Simulation summary

The (100) surface of MgInAl (P4/nmm) (9.3 Å film) was studied in HSE12s (remark: doubtful: it includes the strain energy of another functional's geometry), where its surface formation energy equals 0.59 J/m².
Within DFT (PBEsol), rhombohedral Mo₂Ru₄CuAl(11-20) (#166) (film thickness 6.4 Å) is found to have a surface formation energy of 2.76 J/m².
Within DFT (r2SCAN), rhombohedral YZrP₂(10-10) (#166) (film thickness 6.6 Å) is found to have a surface formation energy of 2.00 J/m².
tetragonal UOS(100) (#129) (film thickness 3.7 Å) was studied in DFT (PBEsol), where its surface formation energy equals 0.61 J/m².
The (11-20) surface of CoNi4Cu3 (P3m1) (4.9 Å film) was studied in DFT (r2SCAN) (remark: doubtful: it includes the strain energy of another functional's geometry), where its surface formation energy equals 2.22 J/m².
Within r2SCAN+D3(BJ)-ATM, orthorhombic ZrO₂(110) (#29) (film thickness 7.3 Å) is found to have a surface formation energy of 1.75 J/m². Experiment gives ZrO2 (monoclinic, P21/c) a mean surface energy of 3.4 J/m² (surface enthalpy, anhydrous surface, averaged over facets, calorimetry on nanoparticles).
The (001) surface of orthorhombic NiGe (Pnma) (5.7 Å film) was studied in DFT (r2SCAN), where its surface formation energy equals 1.50 J/m².
Within HISS, the (11-20) surface of Ca2SF2 (P-3m1) (9.7 Å film) (remark: doubtful: it includes the strain energy of another functional's geometry) is found to have a surface formation energy of 0.76 J/m².
Within HSE12s, tetragonal GdScGe(100) (#139) (film thickness 6.3 Å) (remark: doubtful: it includes the strain energy of another functional's geometry) is found to have a surface formation energy of 1.36 J/m².
rhombohedral LiSnS₂(11-20) (#166) (film thickness 9.4 Å) was studied in PET-MAD-S 1.6 (machine-learned potential), where its surface formation energy equals 0.12 J/m².
tetragonal Ti₂MoFe(110) (#123) (film thickness 4.3 Å) was studied in hybrid DFT (HSE06) (remark: doubtful: it includes the strain energy of another functional's geometry), where its surface formation energy equals 2.64 J/m².
tetragonal Ta₄Co₅(100) (#139) (film thickness 12.0 Å) was studied in EAM (force field), where its surface formation energy equals 2.27 J/m².
The (010) surface of Al3P2Sb (Imm2) (12.1 Å film) was studied in r2SCAN+D4 (remark: doubtful: it includes the strain energy of another functional's geometry), where its surface formation energy equals 1.12 J/m².
Within BEEF-vdW, tetragonal Zr₂Ta₂Rh(110) (#139) (film thickness 9.4 Å) (remark: doubtful: it includes the strain energy of another functional's geometry) is found to have a surface formation energy of 2.06 J/m².
hexagonal MnFe₂Co(11-20) (#187) (film thickness 4.9 Å) was studied in vdW-DF-C09 (remark: doubtful: it includes the strain energy of another functional's geometry), where its surface formation energy equals 3.79 J/m².
Within PET-MAD-S 1.6 (machine-learned potential), the (010) surface of Ag3InSn2 (Cmcm) (4.3 Å film) is found to have a surface formation energy of 0.65 J/m².
tetragonal Zr₂MnRh(110) (#123) (film thickness 6.8 Å) was studied in HISS (remark: doubtful: it includes the strain energy of another functional's geometry), where its surface formation energy equals 1.30 J/m².
The (110) surface of MnIr2Al3 (P4/mmm) (8.3 Å film) was studied in DFT (r2SCAN), where its surface formation energy equals 1.99 J/m².
orthorhombic Ta₃Al(010) (#63) (film thickness 14.2 Å) was studied in EAM (force field), where its surface formation energy equals 1.69 J/m².
monoclinic Ca₂AgCu₂(100) (#15) (film thickness 14.2 Å) was studied in r2SCAN+rVV10, where its surface formation energy equals 0.94 J/m².
Within MS-PBEl, trigonal Mg₆PtAg₂(10-10) (#164) (film thickness 12.2 Å) (remark: doubtful: it includes the strain energy of another functional's geometry) is found to have a surface formation energy of 0.91 J/m².
Within DFT (r2SCAN), the (010) surface of Ba2Al (C2/m) (9.1 Å film) is found to have a surface formation energy of 0.32 J/m².
The (110) surface of Ti2MoCu (Fm-3m) (4.3 Å film) was studied in rev-vdW-DF2 (remark: doubtful: it includes the strain energy of another functional's geometry), where its surface formation energy equals 2.23 J/m².
Within DFT (PBEsol), hexagonal Zr₂Si(10-10) (#189) (film thickness 12.7 Å) is found to have a surface formation energy of 2.13 J/m².
Within DFT (PBEsol), the (0001) surface of C40 NbSi2 (P6222) (11.0 Å film) is found to have a surface formation energy of 2.53 J/m².
tetragonal CaInAs(100) (#129) (film thickness 12.5 Å) was studied in DFT (r2SCAN), where its surface formation energy equals 0.80 J/m².
monoclinic Mn₃Co₂(100) (#12) (film thickness 8.2 Å) was studied in DFT (PBEsol) (remark: doubtful), where its surface formation energy equals 3.92 J/m².
Within r2SCAN+SOC, the (010) surface of Ru3GaAl2 (Cmmm) (6.3 Å film) is found to have a surface formation energy of 2.45 J/m².
hexagonal WCoGe(10-10) (#189) (film thickness 10.4 Å) was studied in r2SCAN+rVV10 (remark: doubtful: it includes the strain energy of another functional's geometry), where its surface formation energy equals 2.85 J/m².
The (010) surface of HgZnS2 (Pna21) (11.9 Å film) was studied in Stillinger-Weber (force field), where its surface formation energy equals 0.90 J/m².
Within GAM, tetragonal Ta₃WMo₂(110) (#123) (film thickness 4.5 Å) (remark: doubtful: it includes the strain energy of another functional's geometry) is found to have a surface formation energy of 3.41 J/m².
The (010) surface of Mo2C (Pnnm) (7.8 Å film) was studied in DFT (r2SCAN), where its surface formation energy equals 3.13 J/m².